{"compound": "CdZr3Se3S4", "space_group": "R-3, #148", "method": "HSE06", "calculated least direct gap [eV]": 1.86}
{"compound": "Ni6Pt5", "space_group": "P1, #1", "method": "r2SCAN", "volume [Å³/atom]": 13.0}
{"compound": "Li31CmPO8Cl15", "space_group": "P4mm, #99", "method": "r2SCAN", "remark": "the magnetic order is undecided", "largest atomic moment [μB]": 6.34, "magnetisation [T]": 0.11, "lead of parallel spins over the best other order [meV per magnetic atom]": 0.0}
{"compound": "Ag2TiS3", "space_group": "Cmce", "method": "r2SCAN+rVV10", "density [g/cm³]": 5.34, "energy above competing phases [meV/atom]": 14, "cohesive energy [eV/atom]": 4.21}
{"compound": "Ba3CaH2S3", "space_group": "P4/mmm", "system": "(001) surface", "method": "r2SCAN", "surface energy [J/m2]": 0.37}
{"compound": "Ba2MgO2Cl2", "space_group": "I4/mmm, #139", "method": "r2SCAN", "calculated least direct gap [eV]": 4.01}
{"compound": "Ti2Be3Ga", "space_group": "P63/mmc", "method": "r2SCAN", "remark": "the magnetic order is undecided", "largest atomic moment [μB]": 0.90, "magnetisation [T]": 0.40, "size of the spin polarisation at Fermi level [%]": 35, "lead of parallel spins over the best other order [meV per magnetic atom]": 1}
{"compound": "Li2Si4O9", "space_group": "Pmc2_1, #26", "method": "HSE06", "calculated band gap [eV]": 7.23}
{"compound": "Sm3AlO6", "space_group": "Cmc2_1, #36", "method": "DD-RSH-CAM", "remark": "4f levels left out", "calculated band gap by DD-RSH-CAM [eV]": 7.25}
{"compound": "MgPtO2(OH)2", "space_group": "P2_1/c, #14", "method": "r2SCAN", "density [g/cm³]": 7.08, "energy above competing phases [meV/atom]": -40, "cohesive energy [eV/atom]": 4.37}
{"compound": "Hf12CdPbGe4C6", "space_group": "P-6, #174", "method": "r2SCAN", "net magnetic moment [μB/atom]": 0.00}
{"compound": "CaGe2O5", "space_group": "C2/c, #15", "method": "HSE06", "calculated band gap [eV]": 4.35}